1. Au₂BiInSbSn (space group #115): hybrid DFT (HSE06) density of states within about 0.4 eV of the Fermi level 0.382 states/eV per atom, energy of mixing from Au2InSn2Sb and Au2InBi2Sb in the P-4m2 structure -0.984 meV/atom